Calculated properties

Bi4SeS2Te3 (space group Pm) by PET-MAD-S 1.6+D3(BJ) (machine-learned potential) → VRH shear modulus G 18.17 GPa, Hill-averaged Young's modulus 45.57 GPa, highest zone-center phonon frequency of the computed cell 238.1 cm^-1, alloy formation enthalpy from the R3m parent compounds Bi$_{4}$Se$_{3}$Te$_{3}$ and Bi$_{4}$S$_{3}$Te$_{3}$ 0.751 meV/atom, ν$_{H}$ 0.254
LaAuS$_{2}$ (space group Pbcm), substitutional phosphorus on the sulfur site (5-fold site), 1 in 16 by HSE06 → theoretical largest energy gap near the Fermi level 0.825 eV, theoretical energy gap between occupied and unoccupied states 0.524 eV, cell spin magnetic moment 1 μ_B, largest atomic spin magnetic moment 0.269 μ_B
UPO$_{4}$Cl (space group Cmcm), (0 0 1) face, 7.0 Å film by HSE06 → ionization potential (IP) 6.65 eV
Ba8RhAu4 (space group R-3m) by r2SCAN+D3(BJ)-ATM → D(E) averaged from about 0.4 eV below to about 0.4 eV above E$_{F}$ 0.717 states/eV per atom
Sc$_{3}$Cu (space group Pnma), substitutional nickel on the copper site, 1 in 8 by HSE06 → substitution energy E$_{sub}$ -0.45 eV
Ga4AlP3Sb2 (space group Cm), (010) surface, 6.1 Å film by r2SCAN → ionization potential (IP) 5.31 eV
Li$_{2}$O (lithia) (space group Fm-3m), substitutional cadmium on the lithium site, 1 in 32 by HSE06 → unit-cell parameter a 4.657 Å, average distance from the dopant site to its 4 nearest neighbors 2.284 Å, lattice volume change on a per-atom basis 6.030 %
Sc$_{14}$HfTi (space group Amm2), neutral scandium vacancy defect (site 7 of 7), 32-atom cell by r2SCAN → D(E) averaged from about 0.4 eV below to about 0.4 eV above E$_{F}$ 1.564 states/eV per atom
Ti$_{3}$PtC$_{2}$ (space group P6$_{3}$/mmc), substitutional nitrogen on the carbon site, 1 in 16 by HISS → D(E) averaged from about 0.4 eV below to about 0.4 eV above E$_{F}$ 0.350 states/eV per atom
Ti$_{2}$V$_{2}$C$_{3}$N (space group R-3m), (11-20) face, 7.4 Å film by HSE06 (remark: doubtful: it includes the strain energy of another functional's geometry) → surface energy σ 3.32 J m⁻²
YRhAu$_{2}$ (space group P4/mmm), substitutional hafnium on the yttrium site, 1 in 8 by LDA → D(E) averaged from about 0.4 eV below to about 0.4 eV above E$_{F}$ 0.242 states/eV per atom
TaPtTe5 (space group Cmcm), neutral Te-on-Pt antisite, 42-atom cell by rVV10 (remark: doubtful) → D(E) averaged from about 0.4 eV below to about 0.4 eV above E$_{F}$ 0.373 states/eV per atom
Ti$_{2}$RuNiSb$_{2}$ (space group I-42d), (1 1 0) face, 6.3 Å film by HSE06 → theoretical minimum direct band gap 0.509 eV
ScTiSnN (space group P63mc), neutral Ti-on-Sn antisite, 32-atom cell, from the pure elements by OFR2 (remark: doubtful: it includes the strain energy of another functional's geometry) → energy of formation 1.18 eV
Li2BaSrSb2 (space group P-3m1), neutral Sr-on-Ba antisite, 24-atom cell by r2SCAN → mean radial displacement of the defect's first coordination shell (positive outward) -0.051 Å, largest displacement of a host atom 0.072 Å
ZrPd$_{4}$Al$_{3}$ (space group R-3m), (10-10) face, 5.0 Å film by HSE06 → theoretical E$_{g}$ 0.00 eV